First-principles data

intermetallic PdAuAg, (100)-oriented slab, slab thickness of about 9 Å, indexed in the ordered cell, Ag atoms nearest the surface replaced with Cd | PBEsol | average nearest-neighbor distance ⟨d_NN⟩: 2.778 angstrom | separation of the outermost nuclei along the surface normal: 7.408 angstrom | nearest-neighbour distance from a substitution site to the rest of the slab: 2.782 angstrom
sodium yttrium diphosphate (P21, monoclinic), lithium substitutional on sodium (Li_Na), substituted fraction x = 1/4 | r2SCAN (remark: doubtful: it includes the strain energy of another functional's geometry) | ΔE_sub: 0.07 eV
GaAlSe3 (gallium aluminum selenide) (R3c, rhombohedral), (11-20) face, 9.7-Å-thick slab | r2SCAN (remark: doubtful: it includes the strain energy of another functional's geometry) | E_surf: 0.19 J m⁻²
Ti6Cd2P (titanium cadmium phosphide) (P-62m, hexagonal) | rMS-RPBEl | DOS within ~0.4 eV of E_F: 1.295 states/eV per atom
Mg3BN3 (P4/mmm), Cu substituting for B, 1 in 8 | PBEsol | cell spin magnetic moment: 2 Bohr magnetons | largest single-site spin moment (m_max): 0.201 Bohr magnetons
VMo2NbSe8 (vanadium molybdenum niobium selenide) (P-6m2, hexagonal), arsenic substitutional on selenium (As_Se) (site 4 of 4), substituted fraction x = 1/24 | HSE06+D3(BJ) (remark: doubtful: the cells may be in different spin or electronic states, so their differences needn't come from the stated change) | DOS within ~0.4 eV of E_F: 0.155 states/eV per atom | spin polarisation of the electronic states near the Fermi level: 20.44 % | cell spin magnetic moment: 5.333 Bohr magnetons
Si2Ge3C3 (Cm) | BEEF-vdW | ΔH_f: 0.40 eV atom⁻¹
Pb2CdSe2Te (P-3m1), neutral Cd vacancy, 24-atom cell, from the pure elements | PBEsol | formation energy: 1.88 eV
intermetallic Mg4Ce2PtCu (Pm, monoclinic) | PBEsol+SOC (remark: doubtful: the average over energy may be far from the value at the Fermi level itself, and can even change the other way) | DOS within ~0.4 eV of E_F: 2.319 states/eV per atom
CrTi2ZrN4 (chromium titanium zirconium nitride) (I4/mmm, tetragonal), neutral vacancy on the zirconium sublattice (V_Zr), supercell of 32 atoms | r2SCAN | DOS within ~0.4 eV of E_F: 0.347 states/eV per atom | spin polarisation of the electronic states near the Fermi level: 6.65 % | largest single-site spin moment (m_max): 2.855 Bohr magnetons
Mo3ReS5Se3 (Cm, monoclinic), neutral vacancy on the sulfur sublattice (V_S) (site 5 of 5), pure-element reservoirs, 24-atom supercell | r2SCAN+rVV10 | formation energy: 3.36 eV
Hf3Zr2S2Se8 (Cm), sheet, 2 layers | r2SCAN+rVV10 | calculated smallest direct gap: 0.916 eV
Sr2HfTiO6 (C2/m), V substituting for Ti, 1 in 4 | HSE06 | ΔE_sub: 1.99 eV
TiPtSe3Te (P3m1) | r2SCAN+D3(BJ) | DOS within ~0.4 eV of E_F: 0.416 states/eV per atom
(11-20) intermetallic Ba3Au surface (R-3m, rhombohedral), 13.8-Å-thick slab | LDA | DOS within ~0.2 eV of E_F: 0.867 states/eV per atom
(110) intermetallic CrPd4Au4 surface (I4/mmm, tetragonal), 11.9-Å-thick slab | PBEsol (remark: not the ground state) | DOS within ~0.2 eV of E_F: 0.816 states/eV per atom | spin polarisation of the electronic states near the Fermi level: 48.99 % | largest single-site spin moment (m_max): 3.085 Bohr magnetons
(101) intermetallic Pd2Al surface (I4/mmm, tetragonal), 14.1-Å-thick slab | HISS (remark: doubtful) | DOS within ~0.2 eV of E_F: 0.307 states/eV per atom
MnAgIn2Te4 (manganese silver indium telluride) (I-42m, tetragonal), molybdenum substitutional on manganese (Mo_Mn), substituted fraction x = 1/4 | PET-OMat-S (machine-learned potential) | ΔE_sub: 2.22 eV
ScVO3 (Pnma), (001) surface, 7.5 Å film | r2SCAN | electron affinity χ: 3.76 eV
Hf5S3Se7 (P3m1), I substituting for S (site 1 of 3), 1 in 9 | r2SCAN+D3(BJ) | lattice parameter along the a axis: 3.711 angstrom | cell parameter along the c axis: 30.90 angstrom | average nearest-neighbor distance at the 3-coordinate dopant site: 2.984 angstrom | atomic volume change ΔΩ/Ω_0: 1.609 %
Y3PdAl3Si2 (yttrium palladium aluminum silicide) (P-62m, hexagonal), (10-10) face, 17.8-Å-thick slab | LDA (remark: doubtful: it includes the strain energy of another functional's geometry) | E_surf: 1.46 J m⁻²
fcc zirconium, neutral interstitial boron (B_i), pure-element reservoirs, 27-atom supercell | HSE06 (remark: doubtful: it includes the strain energy of another functional's geometry) | formation energy: -1.05 eV
Ni3Sb (nickel antimonide) (I4/mmm, tetragonal) | r2SCAN | lattice parameter along the a axis: 3.675 angstrom | cell parameter along the c axis: 14.91 angstrom | crystal density: 9.828 g/cm³ | average nearest-neighbor distance ⟨d_NN⟩: 2.555 angstrom | minimum nearest-neighbour distance: 2.542 angstrom
intermetallic Ru4Rh (P-3m1, trigonal), gold substitutional on ruthenium (Au_Ru) (site 4 of 4), 4.17% Au substitution | r2SCAN | lattice parameter along the a axis: 2.708 angstrom | cell parameter along the c axis: 21.51 angstrom | average nearest-neighbor distance at the 12-coordinate dopant site: 2.721 angstrom | atomic volume change ΔΩ/Ω_0: 0.863 %
(110) intermetallic Nb2VAu surface (P4/mmm, tetragonal), 4.6-Å-thick slab | r2SCAN+SOC | DOS within ~0.2 eV of E_F: 0.867 states/eV per atom
Cs5AuAsP (R3m) | PBEsol | bulk modulus B: 18 GPa
Li9SbAs2 (Immm, orthorhombic) | PBEsol | bulk modulus B: 37 GPa
intermetallic LaGa2Al2 (I4/mmm, tetragonal) | r2SCAN | lattice parameter along the a axis: 4.282 angstrom | cell parameter along the c axis: 11.06 angstrom; vs experiment: a = 4.276, c = 11.16 Å (BaAl4 type, approximate composition, end of homogeneity range)
TaW2N3 (P3m1), neutral N vacancy (site 4 of 6), 48-atom cell, from the pure elements | OFR2 (remark: doubtful: it includes the strain energy of another functional's geometry) | formation energy: 1.97 eV
TiNb2 (I4/mmm), (100) surface, 11.4 Å film | HSEsol | DOS within ~0.2 eV of E_F: 0.960 states/eV per atom
GaAlAs2 (Imm2), (100) surface, 3.7 Å film | PBEsol | E_surf: 0.36 J m⁻²
melilite Sr2CoGe2O7, neutral vacancy on the oxygen sublattice (V_O) (next to 1 Co and 1 Ge), pure-element reservoirs, 48-atom supercell | HSE06 | formation energy: 3.61 eV